formula, case, theory, remark, segregation energy from a substitutional site in bulk TiSi2 (negative if bound) [eV]
Ti-site Si at the (011) twin boundary in the C54 phase of TiSi2, "substituting on the most compressed Ti site, one antisite atom per 1.13 nm², with a the shortest axis and c the longest", DFT (r2SCAN), not checked against measurements, -0.11